{"compound": "monoclinic CsP2", "space_group": "P21/m, #11", "method": "r2SCAN meta-GGA", "ħω_p (minimum over directions) [eV]": 0.23, "ωp (maximum over directions) [eV]": 3.17, "square root of the Fermi-surface average of v_F² [10⁵ m/s]": 4.87, "ρλ [10⁻¹⁶ Ω m²]": 77.1, "ρλ along the best axis [10⁻¹⁶ Ω m²]": 26.5, "spin polarization P of the electric current (P < 0 for minority spin) [%]": 0.0}